Calculated properties

Y4PdBi [P21/m] by r2SCAN => ΔH_f -0.65 eV atom⁻¹
Ca2ZrTiSi2O10 [P-1] by r2SCAN => principal EFG component V_zz at the Ca site 5.05 ×10²¹ V/m², electric field gradient asymmetry η at the calcium nucleus 0.67, absolute value of eQV_zz/h at the calcium nucleus 4.98 MHz, highest nuclear quadrupole resonance frequency of calcium 1.02 MHz, principal EFG component V_zz at the Zr site -9.58 ×10²¹ V/m², electric field gradient asymmetry η at the zirconium nucleus 0.29
Rb3HSe2O8 [C2/c] by r2SCAN => compression modulus 24 GPa
MgNi2Pd8 [P-1] by r2SCAN => plasma frequency ω_p 3.99 eV, root mean square (RMS) electron velocity on the Fermi surface 3.62 ×10⁵ m/s, ρ·λ 14.1 ×10⁻¹⁶ Ω m², lowest free-carrier plasma energy 3.90 eV, maximum Drude plasma frequency 4.07 eV, electrical resistivity times electron mean free path (ρ·λ) for transport along the best axis 13.4 ×10⁻¹⁶ Ω m²
Zr2V3W [R-3m] by r2SCAN => interband part of Im ε(ω) at a photon energy of 0.5 eV 93, interband part of Im ε(ω) at a photon energy of 0.75 eV 60, interband part of Im ε(ω) at a photon energy of 1 eV 38, interband part of Im ε(ω) at a photon energy of 1.25 eV 34, interband part of Im ε(ω) at a photon energy of 1.5 eV 33, interband part of Im ε(ω) at a photon energy of 2 eV 35
K3Ba2UO6 [C2/m] by r2SCAN+U => density-of-states mass of conduction electrons 4.1 mₑ, conduction band effective density of states N_c at 300 K 2e+20 cm⁻³, energy separation to the next conduction band of the same spin 0.16 eV, E_CBM(opposite spin) − E_CBM 0.13 eV, valence band DOS mass 18 mₑ, N_V (300 K) 1.9e+21 cm⁻³
Pb2TmSbO6 [C2/c] by r2SCAN => ΔH_f -2.11 eV atom⁻¹
Cs2PaU2S6 [C2/m] by r2SCAN+rVV10 => electron effective mass m* 0.75 mₑ
K2Li2NpTe4 [C2/m] by r2SCAN+rVV10 => ΔH_f -1.25 eV atom⁻¹
HfZr3In2C2 [P3m1] by r2SCAN => principal EFG component V_zz at the Hf site 11.4 ×10²¹ V/m², electric field gradient asymmetry η at the hafnium nucleus 0.00, absolute value of eQV_zz/h at the hafnium nucleus 930 MHz, highest nuclear quadrupole resonance frequency of hafnium 199 MHz
Li5SbS4 [Immm] by r2SCAN => E(VB) − E(VB−1) 1.63 eV
Rb3ScSi2O7 [P63/mmc] by r2SCAN => mean Bader atomic volume of rubidium 23.7 Å^3, mean Bader atomic volume of scandium 8.6 Å^3, mean Bader atomic volume of silicon 2.8 Å^3, mean Bader atomic volume of oxygen 15.5 Å^3
Pt3Si [P21/m] by r2SCAN => reflectance (λ = 450 nm) 49 %, reflectance (λ = 550 nm) 54 %, reflectance (λ = 633 nm) 58 %, reflectance (λ = 650 nm) 59 %
In3AlSb4 [P-43m] by r2SCAN+rVV10 => band gap pressure coefficient 138 meV/GPa, computed derivative of the band gap with respect to ln V -6.73 eV, computed volume deformation potential of the minimum direct band gap -6.73 eV, B 48.7 GPa
Al2MoF9 [P-3m1] by r2SCAN+U => mean atomic spin moment of molybdenum including its induced spin density 3 μB
CaCoZn11 [C2/m] by r2SCAN => absolute value of eQV_zz/h at the cobalt nucleus 7.34 MHz, highest nuclear quadrupole resonance frequency of cobalt 1.47 MHz
Hf4Ni15Sn [P4/mmm] by r2SCAN => optical absorption per unit volume of a small spherical particle in water between 400 and 700 nm 10 μm²/μm³, optical absorption per unit volume of a small spherical particle in water between 700 and 1350 nm 2.2 μm²/μm³
YRe4Si2 [P42/mnm] by r2SCAN => principal EFG component V_zz at the Y site 3.02 ×10²¹ V/m², electric field gradient asymmetry η at the yttrium nucleus 0.18, principal EFG component V_zz at the Re site 6.85 ×10²¹ V/m², electric field gradient asymmetry η at the rhenium nucleus 0.93, absolute value of eQV_zz/h at the rhenium nucleus 321 MHz, highest nuclear quadrupole resonance frequency of rhenium 85.9 MHz
EuClF [P4/nmm] by r2SCAN => convex hull distance ΔE_hull 182 meV atom⁻¹, atomisation energy per atom 4.77 eV atom⁻¹, mass per unit volume 5.27 g/cm³
ZnGe14Si17 [Pm] by r2SCAN => nearest-neighbour Si–Si distance 2.35 angstrom, distance between the nearest zinc and silicon atoms 2.38 angstrom, distance between the nearest germanium and silicon atoms 2.39 angstrom
MnCuAu2 [P4/mmm] by r2SCAN => magnetization 0.82 T, spin polarization at the Fermi level -7 %
La4CoIn3 [P4/mmm] by r2SCAN => Re(ε) at 633 nm -0.77, optical dielectric constant (imaginary part, 633 nm) 26
KH2F3 [C2/c] by r2SCAN => electron occupation of the 3p subshell per potassium atom 6.0, centre of gravity of the occupied K 3p states with respect to the top of the valence band -8.80 eV, electron occupation of the 1s subshell per hydrogen atom 0.3, centre of gravity of the occupied H 1s states with respect to the top of the valence band -4.68 eV, electron occupation of the 2p subshell per fluorine atom 5.7, centre of gravity of the occupied F 2p states with respect to the top of the valence band -1.14 eV
C14H14N12O6Zn [P-1] by r2SCAN+rVV10 shifted to the HSE06 gap => refractive index in the long-wavelength limit 1.76, ε_inf 3.08, optical constant n at 589 nm 1.80, Δn (long-wavelength limit) 0.425, birefringence at 589 nm 0.479, Abbe number 25
Tl2CuMnBr5 [Cmc21] by HSE06 => computed smallest direct gap 3.36 eV, computed band gap with SOC 2.60 eV
Y2CuAl2 [C2/m] by r2SCAN => orbital-resolved DOS at E_F for Y 4d (eV⁻¹ per Y atom) 0.78, orbital-resolved DOS at E_F for Cu 3d (eV⁻¹ per Cu atom) 0.10, orbital-resolved DOS at E_F for Al 3p (eV⁻¹ per Al atom) 0.40
CrNiPdPt [I-4m2] by r2SCAN => volume dependence of the magnetic moment, ∂ln m/∂ln V 1.12, B 187 GPa
Ti5B6 [Cmmm] by r2SCAN => orbital-resolved DOS at E_F for Ti 3d (eV⁻¹ per Ti atom) 0.68, orbital-resolved DOS at E_F for B 2p (eV⁻¹ per B atom) 0.062
CaNiIn5 [P4/mmm] by r2SCAN => modulus of rigidity 27.6 GPa, elastic modulus (E) 71.5 GPa, ν 0.29, mass per unit volume 7.04 g/cm³, B 58.1 GPa, A^U 0.37
CaAg2In [Fm-3m] by r2SCAN => orbital-resolved DOS at E_F for Ca 3d (eV⁻¹ per Ca atom) 0.48, orbital-resolved DOS at E_F for Ag 4d (eV⁻¹ per Ag atom) 0.053, orbital-resolved DOS at E_F for In 5s (eV⁻¹ per In atom) 0.038, orbital-resolved DOS at E_F for In 5p (eV⁻¹ per In atom) 0.74
Sc2CoAgGa4 [Amm2] by r2SCAN => orbital-resolved DOS at E_F for Sc 3d (eV⁻¹ per Sc atom) 0.62, orbital-resolved DOS at E_F for Co 3d (eV⁻¹ per Co atom) 0.95, orbital-resolved DOS at E_F for Ag 4d (eV⁻¹ per Ag atom) 0.050, orbital-resolved DOS at E_F for Ga 4s (eV⁻¹ per Ga atom) 0.020, orbital-resolved DOS at E_F for Ga 4p (eV⁻¹ per Ga atom) 0.21
CsLaCdBr6 [P-31c] by HSE06 => computed smallest direct gap 4.67 eV, computed band gap with SOC 4.55 eV, computed smallest direct gap including spin–orbit coupling (SOC) 4.55 eV